Calculated properties

| Crystal | Case | Method | Remark | Result |
|---|---|---|---|---|
| amorphous SiO2 with 4.1 OH per nm² | MoOCl4 adsorbed, 1.45 nm² cell | r²SCAN+rVV10 | one patch of a glass that a learned potential made; the slab has a lower form | change in the cell's dipole moment on adsorption (positive if its positive end points outward) -0.22 e Å; zero-point correction to the adsorption energy 0.02 eV; harmonic entropy of adsorption (250 °C, 1 bar) -181 J/(mol K) |
| TiN(111) fully covered by NH groups sitting where the next N atoms would be | MoCl5 adsorbed, in-plane cell area 0.93 nm² | r²SCAN+rVV10 | crowded by its periodic images; the adsorbed molecule is an ion | change in the cell's dipole moment on adsorption (positive if its positive end points outward) -1.56 e Å; change in work function on adsorption 3.03 eV; zero-point correction to the adsorption energy 0.00 eV; harmonic entropy of adsorption (250 °C, 1 bar) -171 J/(mol K) |
| NH2/NH-terminated amorphous Si3N4 (4.3 NH2/nm², 4.3 NH/nm²) | H2O adsorbed on a full inhibitor layer of trichloro(propyl)silane (bound by Si(nPr)Cl3 + H* → SiC3H7Cl2* + HCl; 2.6 per nm²), in-plane cell area 1.16 nm² | r²SCAN+rVV10 | one patch of a glass that a learned potential made; the slab has a lower form | change in the cell's dipole moment on adsorption (positive if its positive end points outward) -0.15 e Å; zero-point correction to the adsorption energy 0.07 eV; harmonic entropy of adsorption (250 °C, 1 bar) -124 J/(mol K) |
| Ru(0001) surface with a full monolayer of hydrogen adsorbed at fcc sites | H2 adsorbed, in-plane cell area 1.01 nm² | r²SCAN+rVV10 | - | change in the cell's dipole moment on adsorption (positive if its positive end points outward) 0.00 e Å; change in work function on adsorption 0.00 eV; zero-point correction to the adsorption energy 0.02 eV; harmonic entropy of adsorption (250 °C, 1 bar) -43 J/(mol K) |